orthorhombic Sc₅Fe₂In₄ (Pbam, orthorhombic) / GGA-PBE / volume 20.2 Å³ per atom
monoclinic MgCdZn₄O₆ (P2/m, monoclinic), -0.8% biaxial strain in the (001) plane / MACE-MPA-0 (machine-learned potential) / energy relative to the unstrained cell 1.151 meV/atom / mean in-plane stress, positive in tension -2.225 GPa
cubic InF₃ (Pm-3m, cubic), -2.4% biaxial strain in the (001) plane / MACE-MPA-0 (machine-learned potential) / energy relative to the unstrained cell 15.15 meV/atom / mean in-plane stress, positive in tension -5.792 GPa
HfZr2Se6 (C2/m), +1.6% uniaxial strain along [100] / rev-vdW-DF2 (remark: doubtful: the gap is so narrow that the bands may be crossed or inverted) / calculated smallest direct gap 0.406 eV